Relaxed structures from a DFT study of interstitial C near the interface of amorphous Al2O3 on amorphous InGaZn4O7

They can include metastable forms and reference structures, such as a clean host or a free molecule. Learned potentials proposed many of the starting structures, and made any amorphous part.

A periodic cell (Al52CGa11In11O155Zn44, charge +2), relaxed in r2SCAN:
274
Lattice="11 0 0 0 11 0 0 0 25.5228" pbc="T T T"
Zn 2.476 6.861 0.106
O 5.354 3.757 0.21
Zn 3.444 4.356 0.171
O 8.637 7.819 0.247
Al 10.8 4.701 0.443
Zn 5.194 8.619 0.377
Ga 6.617 0.543 0.596
Zn 10.574 7.91 0.649
O 7.021 9.761 0.575
Zn 0.696 0.471 0.748
In 7.599 5.843 0.686
O 3.318 8.765 0.749
O 3.01 5.684 1.466
O 6.055 7.199 1.462
Zn 8.676 2.308 1.58
O 3.985 1.852 1.668
O 10.481 1.509 1.898
O 7.746 3.973 2.125
O 0.092 4.449 2.127
O 6.866 1.379 2.189
O 0.805 7.67 2.212
In 7.759 8.465 2.172
In 5.68 3.211 2.333
Zn 4.487 6.561 2.436
Zn 1.421 5.832 2.637
O 8.707 6.58 2.577
Zn 2.359 8.906 2.564
O 1.642 10.762 2.575
Ga 3.045 0.964 2.997
O 9.502 9.401 3.048
Zn 10.727 10.917 3.097
Zn 0.38 2.798 3.189
O 4.842 4.899 3.36
O 3.73 7.939 3.628
In 8.868 4.838 3.732
Zn 10.453 7.722 3.678
O 6.883 9.585 3.665
O 2.18 2.401 3.823
O 4.323 10.964 3.826
Zn 6.24 0.625 3.896
O 5.433 2.512 4.407
O 1.952 5.486 4.492
Zn 5.201 8.962 4.475
O 10.18 3.381 4.679
In 3.397 3.839 4.72
Ga 8.546 10.001 4.667
Zn 5.68 5.77 4.895
O 10.245 0.145 4.954
O 0.864 8.391 4.974
O 9.918 6.287 5.093
Zn 2.561 7.345 5.12
O 7.507 5.036 5.347
O 7.61 0.448 5.38
O 6.309 7.411 5.59
Zn 0.838 10.252 5.631
Zn 4.23 0.542 5.699
In 0.366 4.823 5.762
O 8.886 8.618 5.812
Zn 9.391 1.591 5.975
Ga 8.068 6.871 5.979
O 4.622 4.657 6.139
O 2.402 0.225 6.231
In 6.404 3.239 6.223
O 5 9.778 6.228
O 1.834 3.578 6.652
In 10.666 7.881 6.74
O 3.266 7.729 6.863
Zn 6.58 10.824 6.947
O 5.347 1.47 7.026
Zn 1.537 1.666 7.074
O 8.18 2.492 7.159
Zn 5.37 8.177 7.283
Zn 2.898 9.596 7.434
O 0.584 6.116 7.471
O 0.733 9.473 7.529
O 10.709 1.488 7.61
O 8.764 6.931 7.769
Zn 4.668 5.124 8.019
O 6.223 4.03 8.25
Zn 2.344 6.802 8.245
O 6.725 9.585 8.413
Ga 1.964 3.859 8.519
O 5.603 6.754 8.546
Zn 4.24 1.215 8.594
Zn 9.728 2.874 8.569
Zn 0.044 10.867 8.685
Zn 7.021 2.369 8.821
O 2.568 2.146 8.895
Zn 7.277 5.614 8.906
Zn 10.239 5.707 8.99
O 3.853 10.332 8.953
O 3.099 5.135 9.149
In 8.317 8.534 9.232
O 8.78 4.468 9.338
O 0.388 3.988 9.421
O 9.519 10.156 9.705
O 5.709 1.391 9.928
O 2.357 7.751 9.86
O 8.581 2.043 10.081
Zn 5.673 10.236 10.072
O 10.428 7.171 10.236
O 1.161 10.986 10.281
O 7.51 7.059 10.448
Zn 5.498 7.288 10.395
In 2.835 9.623 10.709
Ga 8.56 0.379 10.835
In 2.15 1.713 10.975
Ga 1.067 7.283 11.05
Ga 8.431 3.686 11.108
Zn 3.453 5.113 11.21
O 4.755 8.849 11.247
O 6.604 3.912 11.319
O 7.205 10.285 11.284
Ga 5.414 2.483 11.367
Zn 0.418 4.402 11.379
Zn 10.782 10.002 11.436
O 3.716 3.198 11.545
Zn 8.986 6.937 11.73
O 3.496 0.338 11.798
O 9.616 4.957 11.815
O 4.921 6.134 11.926
O 1.694 5.781 12.03
O 1.188 8.821 12.053
O 9.748 0.421 12.224
O 0.732 2.668 12.151
O 9.404 8.63 12.634
Zn 6.459 5.314 12.731
O 8.46 2.667 12.851
Zn 4.713 7.831 12.956
Zn 7.735 9.535 12.98
O 5.651 1.618 13.091
Ga 10.189 2.002 13.123
Al 4.134 0.541 13.397
O 7.984 6.206 13.591
Zn 0.002 8.581 13.694
Zn 9.661 5.287 13.768
O 2.996 7.527 13.846
Zn 4.296 3.284 13.973
Al 1.999 6.07 13.973
Ga 7.103 2.443 14.057
Zn 1.597 2.686 14.119
O 6.308 8.272 14.082
O 2.726 4.441 14.206
O 0.221 6.657 14.204
O 3.222 1.664 14.304
O 10.528 3.727 14.335
O 6.163 4.077 14.297
O 4.218 9.971 14.271
O 0.228 1.263 14.397
O 7.196 10.587 14.541
O 1.235 9.628 14.829
Al 7.544 7.284 14.937
Al 2.853 8.926 14.887
Al 5.768 9.726 15.187
Al 0.371 0.01 15.53
O 7.804 1.877 15.683
O 8.994 7.837 15.778
Al 8.139 0.171 15.864
O 9.721 10.411 15.896
Al 5.878 4.738 16.024
O 4.38 5.718 15.999
O 1.847 6.019 15.976
Al 0.2 6.674 16.018
O 4.562 3.256 16.123
Al 10.741 3.768 16.05
Al 2.977 4.448 16.118
O 1.484 3.286 16.23
O 6.912 6.318 16.273
O 5.307 0.137 16.458
O 10.067 5.413 16.517
O 3.181 8.432 16.542
O 6.29 8.857 16.654
Al 9.704 8.947 16.892
Al 4.774 1.742 17.002
O 7.349 4.1 16.955
O 0.291 8.161 17.009
O 0.843 0.555 17.058
O 9.845 2.844 17.171
Al 8.457 5.409 17.403
Al 3.498 6.536 17.356
Al 1.569 2.023 17.486
Al 7.951 2.493 17.451
O 7.74 10.989 17.608
Al 1.876 8.639 17.723
Al 6.446 7.486 17.803
O 3.23 1.511 17.881
O 3.095 4.747 17.917
Al 6.068 10.224 17.87
O 6.11 2.237 18.13
O 4.979 6.703 18.435
O 7.85 6.654 18.575
O 2.369 7.217 18.569
O 9.413 9.322 18.616
O 2.045 9.984 18.793
O 1.055 2.958 18.898
O 8.795 1.879 19.012
Al 10.163 3.086 19.024
O 9.116 4.558 18.983
Al 8.951 0.112 19.08
Al 3.196 0.268 19.15
O 6.139 8.863 19.081
O 4.953 0.03 19.179
Al 2.451 4.209 19.442
Al 5.612 3.098 19.561
O 6.302 4.706 19.788
O 1.084 5.359 19.977
Al 8.053 5.482 20.04
Al 5.105 5.971 20.033
Al 9.813 8.242 19.96
O 3.852 3.11 20.101
O 10.62 0.223 20.21
O 0.56 8.318 20.183
Al 1.989 6.987 20.273
O 7.68 10.917 20.34
Al 1.062 10.066 20.387
Al 5.117 8.652 20.521
Al 6.006 0.362 20.583
O 3.505 5.601 20.613
O 2.4 0.331 20.737
O 9.204 6.718 20.742
O 10.497 3.088 20.929
O 3.361 8.372 20.878
O 5.881 2.055 20.995
O 5.893 7.13 21.185
Al 0.451 4.521 21.343
O 9.247 9.091 21.459
Al 10.796 1.452 21.554
O 5.384 10.041 21.583
O 7.826 4.611 21.747
Al 4.342 2.625 21.791
Al 8.366 10.531 21.881
O 1.988 3.933 22.075
O 1.837 6.752 22.098
Al 9.171 7.489 22.313
O 0.939 10.073 22.388
Al 2.398 0.309 22.523
O 9.348 0.997 22.468
Al 3.21 5.381 22.491
Al 3.014 8.126 22.646
O 3.974 1.194 22.742
C 8.087 3.878 22.733
O 1.115 1.611 22.814
O 4.566 4.092 22.798
O 10.672 5.288 22.758
O 7.034 0.079 23.074
O 4.203 6.87 23.118
Al 5.976 7.163 23.116
O 7.734 7.674 23.199
Al 5.199 10.553 23.337
O 7.137 3.252 23.363
O 10.517 7.763 23.375
O 3.38 9.844 23.389
Al 0.836 6.517 23.624
Al 10.797 9.477 23.626
Al 1.626 3.168 23.672
Al 9.73 4.184 23.758
Al 8.432 0.754 23.934
O 9.081 10.023 24.007
Al 5.793 4.206 24.086
O 2.308 5.256 24.131
O 5.839 8.834 24.061
O 1.957 7.996 24.162
O 6.392 5.824 24.309
O 0.123 3.458 24.642
Al 7.738 8.864 24.589
O 2.856 2.778 24.833
O 5.144 0.493 25.003
Al 2.352 9.564 24.98
O 2.367 0.298 25.341
O 9.133 4.738 25.33
O 0.451 9.678 25.304
O 8.133 1.456 25.433
O 0.38 6.26 25.415
Al 3.701 1.423 25.495

A periodic cell (Al52CGa11In11O155Zn44, charge +1, net moment 1 μB), relaxed in r2SCAN:
274
Lattice="11 0 0 0 11 0 0 0 25.5228" pbc="T T T"
Al 3.632 1.369 0.041
Zn 3.395 4.404 0.139
O 8.494 7.79 0.096
Zn 0.62 1.381 0.316
O 5.428 4.114 0.256
Al 10.683 4.581 0.377
Zn 10.455 7.918 0.404
Zn 5.055 8.562 0.413
Zn 2.158 7.043 0.462
Ga 6.597 0.518 0.608
O 6.935 9.739 0.587
In 7.558 5.851 0.692
O 3.194 8.859 0.812
O 2.922 5.645 1.492
O 5.998 7.192 1.479
Zn 8.637 2.293 1.59
O 3.955 1.914 1.696
O 10.465 1.59 1.907
O 7.75 3.997 2.082
O 0.845 7.638 2.088
In 7.736 8.479 2.114
O 6.824 1.431 2.168
O 10.838 4.486 2.159
In 5.665 3.262 2.333
Zn 4.424 6.536 2.42
O 8.695 6.618 2.506
Zn 1.303 5.738 2.649
Zn 2.351 8.939 2.669
Zn 10.75 10.901 2.845
O 9.527 9.394 2.939
O 1.687 10.725 3
Ga 3.054 0.99 3.062
Zn 0.348 2.808 3.233
O 4.826 4.914 3.377
Zn 10.482 7.737 3.554
O 3.777 7.942 3.64
O 6.94 9.617 3.641
In 8.937 4.862 3.654
O 4.402 0.018 3.827
O 2.178 2.47 3.818
Zn 6.293 0.665 3.902
O 5.476 2.551 4.417
O 1.93 5.495 4.487
Zn 5.258 8.985 4.453
Ga 8.629 10.041 4.597
O 10.185 3.395 4.731
In 3.399 3.875 4.745
O 10.271 0.18 4.809
Zn 5.712 5.793 4.875
O 0.912 8.402 4.86
O 9.951 6.325 5.02
Zn 2.594 7.333 5.103
O 7.552 5.06 5.28
Zn 0.968 10.33 5.34
O 7.662 0.461 5.363
O 6.344 7.43 5.576
Zn 4.298 0.566 5.709
In 0.359 4.845 5.782
O 8.923 8.654 5.767
Zn 9.434 1.596 5.926
Ga 8.113 6.897 5.924
O 4.65 4.694 6.139
O 2.452 0.275 6.184
In 6.456 3.275 6.201
O 5.05 9.793 6.213
In 10.73 7.955 6.629
O 1.855 3.605 6.658
O 3.276 7.75 6.846
Zn 6.643 10.823 6.923
O 5.412 1.487 7.048
Zn 1.546 1.676 7.042
O 8.213 2.5 7.141
Zn 5.377 8.192 7.268
O 0.587 6.182 7.441
O 0.775 9.546 7.41
Zn 2.866 9.627 7.397
O 10.726 1.507 7.586
O 8.776 6.934 7.728
Zn 4.701 5.137 8.022
O 6.265 4.051 8.233
Zn 2.368 6.808 8.229
O 6.763 9.61 8.414
Zn 9.729 2.889 8.537
Ga 2.001 3.854 8.526
O 5.623 6.778 8.54
Zn 4.258 1.201 8.583
Zn 0.071 10.865 8.634
Zn 7.016 2.355 8.787
O 2.587 2.137 8.891
Zn 7.318 5.638 8.868
O 3.87 10.317 8.924
Zn 10.261 5.737 8.957
O 3.127 5.144 9.147
In 8.354 8.527 9.187
O 8.811 4.486 9.334
O 0.414 4.017 9.405
O 9.548 10.153 9.676
O 2.359 7.752 9.845
O 5.718 1.39 9.931
O 8.587 2.049 10.057
Zn 5.706 10.234 10.067
O 10.443 7.163 10.25
O 1.182 10.978 10.248
O 7.544 7.071 10.429
Zn 5.537 7.287 10.399
In 2.859 9.618 10.686
Ga 8.585 0.38 10.806
In 2.158 1.704 10.976
Ga 8.441 3.681 11.095
Ga 1.088 7.274 11.052
Zn 3.478 5.11 11.224
O 4.777 8.848 11.243
O 6.618 3.906 11.327
O 7.224 10.313 11.297
Ga 5.429 2.475 11.377
Zn 0.428 4.401 11.365
Zn 10.806 9.99 11.408
O 3.727 3.189 11.528
Zn 8.998 6.937 11.736
O 3.499 0.323 11.804
O 9.626 4.935 11.827
O 4.951 6.136 11.933
O 1.712 5.774 12.034
O 1.21 8.818 12.046
O 9.786 0.421 12.184
O 0.738 2.668 12.156
O 9.425 8.637 12.638
Zn 6.482 5.3 12.75
O 8.46 2.634 12.856
Zn 4.739 7.836 12.964
Zn 7.766 9.563 12.99
O 5.653 1.61 13.108
Ga 10.192 1.986 13.124
Al 4.135 0.526 13.405
O 8.014 6.216 13.589
Zn 0.028 8.568 13.687
Zn 9.674 5.264 13.779
O 3.016 7.515 13.857
Zn 4.316 3.26 14.008
Al 2.01 6.059 13.997
Ga 7.122 2.413 14.088
Zn 1.588 2.668 14.13
O 6.353 8.294 14.075
O 2.725 4.415 14.206
O 0.225 6.645 14.215
O 3.215 1.652 14.295
O 6.195 4.061 14.308
O 4.238 9.962 14.298
O 0.225 1.231 14.396
O 10.502 3.697 14.383
O 7.23 10.61 14.57
O 1.252 9.603 14.837
Al 7.583 7.291 14.947
Al 2.873 8.902 14.918
Al 5.802 9.732 15.198
Al 0.386 10.986 15.539
O 7.804 1.869 15.739
O 9.053 7.805 15.815
Al 8.146 0.161 15.937
O 9.731 10.403 15.934
Al 5.9 4.746 16.029
O 4.365 5.682 15.977
O 1.839 5.998 15.974
Al 0.194 6.677 16.04
O 4.599 3.236 16.124
Al 10.739 3.742 16.099
Al 2.97 4.42 16.112
O 1.481 3.252 16.238
O 6.866 6.333 16.227
O 5.332 0.144 16.495
O 10.099 5.39 16.581
O 3.207 8.394 16.566
O 6.354 8.859 16.654
Al 9.744 8.941 16.934
O 7.381 4.114 16.981
O 0.904 0.524 17.052
Al 4.832 1.763 17.055
O 0.337 8.156 17.058
O 9.843 2.825 17.242
Al 3.521 6.475 17.368
Al 1.601 1.997 17.505
Al 7.952 2.49 17.509
Al 8.521 5.352 17.508
O 7.738 10.979 17.686
Al 6.427 7.43 17.769
Al 1.936 8.62 17.795
O 3.277 1.543 17.901
O 3.079 4.703 17.901
Al 6.073 10.205 17.895
O 6.152 2.29 18.19
O 5.036 6.523 18.41
O 7.781 6.582 18.572
O 2.448 7.176 18.605
O 9.471 9.374 18.642
O 2.214 10.009 18.799
O 1.085 2.921 18.921
O 5.982 8.806 19.04
O 8.764 1.852 19.096
Al 10.175 3.032 19.095
O 9.151 4.538 19.085
O 5.043 0.08 19.22
Al 8.951 0.089 19.212
Al 3.293 0.334 19.186
Al 2.507 4.165 19.446
Al 5.736 3.082 19.691
Al 10.052 8.425 19.994
O 3.949 3.106 20.097
O 6.453 4.671 20.078
O 1.141 5.271 20.054
Al 8.183 5.605 20.131
Al 5.19 5.922 20.06
O 0.766 8.368 20.11
O 10.706 0.203 20.187
Al 2.044 6.937 20.31
Al 1.208 10.107 20.384
O 9.383 6.928 20.453
Al 5.029 8.656 20.527
O 7.705 10.702 20.5
O 3.562 5.584 20.612
Al 6.058 0.311 20.67
O 2.47 0.403 20.758
O 10.508 2.978 20.949
O 3.32 8.351 20.97
O 5.893 1.996 21.099
O 5.856 7.173 21.153
Al 0.574 4.309 21.383
Al 10.744 1.343 21.625
O 9.609 9.111 21.601
O 5.32 10.018 21.628
Al 4.269 2.612 21.836
O 2.184 3.74 22.028
O 8.34 5.601 22.07
O 1.833 6.655 22.126
Al 8.24 10.101 22.1
Al 9.055 7.32 22.158
O 1.003 10.028 22.323
O 9.293 0.845 22.442
Al 3.247 5.332 22.469
Al 2.374 0.308 22.554
Al 2.977 8.063 22.742
O 3.975 1.144 22.779
O 4.685 4.103 22.788
O 7.628 8.186 22.818
O 1.072 1.588 22.908
O 10.842 4.841 22.927
Al 5.955 7.29 23.018
O 4.212 6.795 23.113
Al 9.105 4.706 23.348
O 10.423 7.481 23.304
O 6.97 10.817 23.288
O 7.247 2.276 23.356
C 7.499 3.423 23.447
Al 10.694 9.299 23.36
Al 5.091 10.529 23.404
O 3.281 9.842 23.494
Al 0.858 6.361 23.67
Al 1.642 3.24 23.753
Al 8.415 0.698 23.914
O 9.067 9.953 23.979
Al 5.78 4.504 24.102
O 2.261 5.081 24.072
O 5.687 8.772 24.122
O 6.553 6.048 24.195
O 1.967 7.851 24.236
Al 7.595 8.973 24.529
O 3.032 2.76 24.757
Al 2.15 9.581 25.023
O 5.071 0.457 25.083
O 0.397 3.167 25.108
O 9.066 4.745 25.128
O 0.338 9.526 25.079
O 0.319 6.151 25.428
O 2.192 0.34 25.507
O 8.207 1.29 25.501

A periodic cell (Al52CGa11In11O155Zn44), relaxed in r2SCAN:
274
Lattice="11 0 0 0 11 0 0 0 25.5228" pbc="T T T"
Zn 3.401 4.401 0.108
O 5.314 3.702 0.151
O 8.633 7.785 0.215
Zn 2.242 7.061 0.448
Zn 5.185 8.62 0.368
Ga 6.63 0.491 0.543
Al 10.789 4.662 0.456
Zn 10.532 7.884 0.637
O 7.033 9.719 0.552
Zn 0.658 0.475 0.669
In 7.582 5.797 0.699
O 3.316 8.863 0.768
O 3.009 5.667 1.449
O 6.046 7.184 1.429
Zn 8.633 2.283 1.514
O 3.947 1.82 1.636
O 10.436 1.482 1.823
O 6.855 1.341 2.139
O 7.685 3.969 2.061
O 0.1 4.407 2.129
O 0.91 7.623 2.117
In 7.767 8.429 2.166
In 5.641 3.167 2.313
Zn 4.503 6.52 2.433
O 8.749 6.543 2.535
O 1.629 10.766 2.505
Zn 1.451 5.724 2.697
Zn 2.401 8.96 2.651
Ga 3.03 0.951 2.989
O 9.534 9.34 3.032
Zn 10.71 10.911 3.046
Zn 0.344 2.727 3.184
O 4.834 4.858 3.358
Zn 10.509 7.67 3.61
O 3.761 7.913 3.622
In 8.864 4.781 3.697
O 6.919 9.565 3.662
O 2.159 2.372 3.822
O 4.323 10.923 3.781
Zn 6.273 0.585 3.858
O 5.418 2.452 4.408
O 1.958 5.467 4.539
Zn 5.224 8.952 4.47
O 10.157 3.321 4.682
Ga 8.591 9.981 4.672
In 3.394 3.8 4.756
O 10.271 0.121 4.922
Zn 5.697 5.753 4.875
O 0.925 8.406 4.884
O 9.925 6.308 5.069
Zn 2.597 7.307 5.123
O 7.522 5.014 5.322
O 7.638 0.44 5.356
Zn 4.287 0.594 5.642
O 6.338 7.402 5.571
Zn 0.895 10.27 5.588
In 0.344 4.776 5.79
Zn 9.422 1.621 5.913
Ga 8.107 6.854 5.948
O 8.892 8.643 5.89
O 4.664 4.643 6.139
O 2.46 0.243 6.206
In 6.437 3.231 6.207
O 5.012 9.789 6.221
O 1.893 3.567 6.665
In 10.732 7.887 6.66
O 3.311 7.721 6.859
Zn 6.615 10.822 6.925
O 5.392 1.467 7.037
Zn 1.559 1.664 7.055
O 8.205 2.469 7.16
Zn 5.405 8.159 7.255
Zn 2.991 9.618 7.368
O 0.616 6.138 7.472
O 0.792 9.474 7.486
O 10.737 1.475 7.599
O 8.748 6.856 7.761
Zn 4.701 5.12 8.009
Zn 2.372 6.809 8.242
O 6.258 4.025 8.258
O 6.75 9.597 8.414
Zn 9.742 2.874 8.533
Ga 2.002 3.857 8.524
O 5.625 6.756 8.548
Zn 4.259 1.21 8.574
Zn 0.064 10.841 8.648
Zn 7.036 2.34 8.798
O 2.607 2.149 8.935
Zn 7.318 5.611 8.862
O 3.89 10.327 8.95
Zn 10.273 5.705 8.953
In 8.357 8.504 9.133
O 3.14 5.131 9.168
O 0.428 3.987 9.435
O 8.818 4.465 9.35
O 9.536 10.129 9.705
O 5.718 1.394 9.931
O 2.408 7.729 9.881
O 8.607 2.037 10.079
Zn 5.711 10.233 10.063
O 10.464 7.146 10.246
O 1.178 10.972 10.264
O 7.542 7.086 10.438
Zn 5.539 7.297 10.391
In 2.862 9.624 10.684
Ga 8.584 0.369 10.82
In 2.155 1.709 10.975
Ga 8.46 3.683 11.094
Ga 1.101 7.269 11.051
Zn 3.489 5.122 11.189
O 6.638 3.902 11.342
O 4.78 8.854 11.252
O 7.192 10.36 11.335
Ga 5.449 2.477 11.369
Zn 0.437 4.405 11.372
Zn 10.804 9.981 11.398
O 3.762 3.211 11.633
Zn 9.012 6.945 11.704
O 3.486 0.335 11.815
O 9.635 4.952 11.832
O 4.951 6.139 11.935
O 1.723 5.777 12.055
O 1.203 8.812 12.053
O 9.784 0.404 12.211
O 0.75 2.668 12.169
Zn 6.493 5.315 12.729
O 9.406 8.619 12.662
O 8.481 2.657 12.872
Zn 4.731 7.837 12.95
Zn 7.752 9.557 12.983
O 5.667 1.605 13.104
Ga 10.201 1.983 13.111
Al 4.14 0.555 13.402
O 8.004 6.207 13.61
Zn 0.021 8.587 13.683
Zn 9.686 5.295 13.77
Zn 4.281 3.311 13.883
O 3.017 7.538 13.861
Al 2.018 6.081 13.971
Ga 7.112 2.433 14.066
Zn 1.595 2.692 14.13
O 6.318 8.284 14.093
O 2.721 4.45 14.234
O 0.251 6.671 14.234
O 3.23 1.681 14.311
O 6.164 4.068 14.291
O 4.229 9.99 14.285
O 0.214 1.277 14.425
O 10.56 3.748 14.355
O 7.216 10.589 14.572
O 1.242 9.643 14.827
Al 7.561 7.298 14.935
Al 2.862 8.946 14.886
Al 5.777 9.737 15.197
Al 0.373 0.016 15.542
O 7.804 1.873 15.708
O 8.992 7.845 15.819
Al 8.139 0.169 15.91
O 9.726 10.422 15.925
Al 5.881 4.735 16.008
O 4.389 5.719 15.994
O 1.882 6.041 16.015
Al 0.235 6.687 16.044
O 4.569 3.26 16.127
Al 10.759 3.771 16.068
Al 3.002 4.432 16.125
O 1.498 3.282 16.257
O 6.914 6.326 16.262
O 5.313 0.145 16.486
O 10.095 5.425 16.535
O 3.189 8.468 16.544
O 6.292 8.876 16.664
O 7.364 4.112 16.936
Al 9.717 8.96 16.918
Al 4.782 1.753 17.008
O 0.311 8.184 17.025
O 0.869 0.551 17.066
O 9.85 2.849 17.185
Al 3.478 6.535 17.335
Al 8.461 5.431 17.372
Al 1.59 2.017 17.515
Al 7.954 2.506 17.46
Al 1.9 8.682 17.74
O 7.743 10.985 17.661
Al 6.438 7.495 17.782
O 3.252 1.503 17.908
O 3.107 4.744 17.923
Al 6.071 10.24 17.905
O 6.131 2.253 18.12
O 4.983 6.694 18.41
O 7.851 6.677 18.547
O 2.389 7.245 18.566
O 9.443 9.346 18.638
O 2.079 10.015 18.828
O 1.058 2.962 18.918
O 8.785 1.887 19.033
Al 10.157 3.095 19.029
O 9.109 4.574 18.973
O 6.134 8.855 19.08
O 5.013 0.061 19.25
Al 8.94 0.115 19.174
Al 3.247 0.285 19.211
Al 2.473 4.22 19.46
Al 5.642 3.075 19.569
O 6.331 4.694 19.777
O 1.091 5.397 19.945
Al 8.057 5.547 19.991
Al 5.117 5.95 19.997
Al 9.852 8.271 19.975
O 3.877 3.082 20.07
O 0.597 8.351 20.192
O 10.622 0.267 20.271
Al 2.006 7.018 20.268
Al 1.072 10.11 20.426
Al 5.126 8.619 20.519
O 7.75 10.893 20.489
O 3.522 5.574 20.575
Al 6.076 0.328 20.708
O 9.229 6.732 20.722
O 2.423 0.334 20.786
O 10.459 3.131 20.921
O 3.381 8.33 20.881
O 5.897 2.054 21.017
O 5.921 7.091 21.148
Al 0.469 4.534 21.296
O 9.292 9.098 21.45
Al 10.731 1.509 21.605
O 5.372 9.975 21.602
Al 4.309 2.588 21.761
O 7.802 4.678 21.761
O 2.022 3.896 21.952
O 1.87 6.742 22.089
Al 8.432 10.517 22.116
Al 9.206 7.507 22.306
Al 3.222 5.352 22.44
O 0.911 10.104 22.422
O 9.235 1.171 22.519
Al 2.349 0.335 22.588
O 3.966 1.174 22.744
C 8.14 3.954 22.684
O 4.584 4.058 22.744
O 10.716 5.286 22.718
Al 3.052 8.077 22.669
O 1.086 1.668 22.798
O 6.886 0.245 22.991
O 4.238 6.803 23.082
Al 6.003 7.12 23.091
O 7.748 7.596 23.168
O 7.167 3.194 23.286
Al 5.145 10.525 23.335
O 10.576 7.728 23.352
O 3.367 9.798 23.372
Al 7.897 1.526 23.615
Al 1.648 3.253 23.644
Al 0.904 6.489 23.644
Al 10.74 9.461 23.612
Al 9.786 4.237 23.747
O 8.996 9.908 23.803
O 2.258 5.136 24.028
O 5.862 8.81 24.025
Al 5.751 4.185 24.067
O 2.028 7.91 24.218
O 6.422 5.76 24.257
O 0.128 3.462 24.625
Al 7.748 8.832 24.561
O 2.864 2.777 24.792
O 5.099 0.428 25.006
Al 2.33 9.55 24.952
O 2.304 0.313 25.176
O 8.016 1.505 25.313
O 9.128 4.72 25.3
O 0.421 9.633 25.272
O 0.367 6.215 25.401
Al 3.668 1.406 25.467
